zinc-blende SiC, defect pair of C-site B and the C vacancy, 3C polytype, charge 0, spin 1/2, about Cs symmetry, nucleus: C with 4 Si at 1.86 to 1.89 Å, 3.56 Å from the atom with the most spin, mean of 2 alike / HSE06 / isotropic ¹³C hyperfine coupling constant 16.2 MHz / ¹³C anisotropic hyperfine parameter b (A∥ = a + 2b) 3.14 MHz / net unpaired spin inside the atomic Voronoi polyhedron 0.030 electrons / s contribution to the site's PAW-sphere spin magnetisation 0.003 electrons / p-orbital spin population in the atom's PAW sphere 0.015 electrons
C [Fd-3m], S on C's site next to interstitial C, charge +1, spin 1/2, about C1 symmetry, nucleus: C with 4 C at 1.51 to 1.56 Å, 2.26 Å from the atom with the most spin / HSE06 / isotropic ¹³C hyperfine coupling constant 38.6 MHz / ¹³C anisotropic hyperfine parameter b (A∥ = a + 2b) 3.67 MHz / net unpaired spin inside the atomic Voronoi polyhedron 0.032 electrons / s contribution to the site's PAW-sphere spin magnetisation 0.005 electrons / p-orbital spin population in the atom's PAW sphere 0.016 electrons